Calculated properties

According to r²SCAN, MgZnSi2As4 (I-4) has a calculated VBM–CBM gap of 1.47 eV. At the PBE+D3(BJ) level, a (100) slab of InAlO3 (C2/m) (film thickness 18.9 Å) shows a calculated VBM–CBM gap of 2.53 eV.